Simulation summary

At the DFT (PBEsol) level, Zn₃SnHg₂S₆ in P1 shows a frequency of the lowest Γ-point optical mode (negative values denote imaginary frequencies) of 32.25 cm-1. At the DFT (PBEsol) level, CsRhS₂ in R3m shows a frequency of the lowest Γ-point optical mode (negative values denote imaginary frequencies) of 72.39 cm-1. According to MACE-MPA-0+D3(BJ) (machine-learned potential), ordered Zn₀.₅Hg₀.₅S₀.₂₅Te₀.₇₅ in P3m1 has a frequency of the lowest Γ-point optical mode (negative values denote imaginary frequencies) of 17.01 cm-1. At the PET-OMat-S (machine-learned potential) level, PtCo₄ in I4/m shows a frequency of the lowest Γ-point optical mode (negative values denote imaginary frequencies) of 145.9 cm-1. According to SevenNet-l3i5 (machine-learned potential), GeCO₄ in I-4 has a frequency of the lowest Γ-point optical mode (negative values denote imaginary frequencies) of 182.7 cm-1. According to PET-OMat-S (machine-learned potential), VMoB in Cmcm has a frequency of the lowest Γ-point optical mode (negative values denote imaginary frequencies) of 157.3 cm-1. According to SevenNet-0 (machine-learned potential), Mg₂FePtO₆ in R-3 has a frequency of the lowest Γ-point optical mode (negative values denote imaginary frequencies) of 153.0 cm-1. At the MACE-MPA-0 (machine-learned potential) level, NbMoNi3Al3 in Pmm2 shows a frequency of the lowest Γ-point optical mode (negative values denote imaginary frequencies) of -63.54 cm-1. At the SevenNet-l3i5 (machine-learned potential) level, WMoCo8Al2 in P3m1 shows a frequency of the lowest Γ-point optical mode (negative values denote imaginary frequencies) of -59.51 cm-1. According to SevenNet-0+D3(BJ) (machine-learned potential), Sc₂CF₂ in R-3m has a frequency of the lowest Γ-point optical mode (negative values denote imaginary frequencies) of 143.8 cm-1. At the MACE-MPA-0 (machine-learned potential) level, Pd₃AgSn₂Sb₆ in R-3 shows a frequency of the lowest Γ-point optical mode (negative values denote imaginary frequencies) of 40.78 cm-1. At the PET-OMAD-S (machine-learned potential) level, LaZnGe in P6₃/mmc shows a frequency of the lowest Γ-point optical mode (negative values denote imaginary frequencies) of 15.15 cm-1.